r²SCAN run on CaAlSi4 (space group R-3m) finished: transmittance of daylight through a film 10 nm thick = 29 %, plasmonic quality −ε1/ε2 at 250 nm = 0.74, reflectance at 250 nm = 64 %, contrast of the reflectance between polarisations at 250 nm = 1 points